Simulation summary

V4SnC2S (P-6m2) by DFT-r2SCAN -> total magnetic moment per atom 0.00 Bohr magnetons per atom
rhombohedral Ag3HfSc3Te8 (R-3m) by r2SCAN+rVV10 -> mean Bader effective charge QB of Ag 0.32 e, mean Bader effective charge QB of Sc 1.68 e, mean Bader effective charge QB of Hf 1.89 e, mean Bader effective charge QB of Te -0.99 e